vdW-DF-C09 gives CsSbS2 [R-3m, No. 166] a frequency of the lowest Γ-point optical mode (negative values denote imaginary frequencies) of 50.29 cm⁻¹. rVV10 gives In3Te4 [R-3m, No. 166] (-0.75% uniaxial strain along [1-100]) a cell volume per atom of 32.3 Å^3/atom. r²SCAN-L predicts that La3AlS [Pm-3m, No. 221] has a DOS near EF (about ±0.2 eV) of 0.615 states/eV per atom. GGA-PBEsol predicts that GaAlAsSb [Pmm2, No. 25] (remark: without LO-TO splitting) has a top zone-centre optical mode of 343 cm⁻¹. r²SCAN predicts that Fr3LuF6 [I4/m, No. 87] has a unit-cell edge length a of 6.909 Å, a c lattice constant of 10.20 Å, a ρ_calc of 6.537 g/cc and an average nearest-neighbour interatomic distance of 2.412 Å. MACE-MPA-0+D3(BJ) (machine-learned potential) predicts that SiSbSe3 [R-3, No. 148] has a formation energy per atom of -0.34 eV per atom. HSE06 predicts that NaZr2SbTe2 [R-3m] (remark: without LO-TO splitting) has a top zone-centre optical mode of 219 cm⁻¹. MS0 predicts that MoAs2 (molybdenum diarsenide) [C2/m, No. 12] (started as C2) has a DOS near EF (about ±0.2 eV) of 0.317 states/eV per atom. r²SCAN predicts that Ti2V4CN5 [P3m1, No. 156] has a formation energy per atom of -1.21 eV per atom. BEEF-vdW predicts that TaMoSe2Te2 [P3m1, No. 156] (+0.8% biaxial strain in the (0001) plane) has a cell volume per atom of 25.7 Å^3/atom. EAM (force field) predicts that Ta4MoPd [P4/mmm, No. 123] (remark: without LO-TO splitting) has a top zone-centre optical mode of 184 cm⁻¹. GGA-PBEsol gives Ni2CuAl [P4/mmm, No. 123] (remark: without LO-TO splitting) a top zone-centre optical mode of 331 cm⁻¹.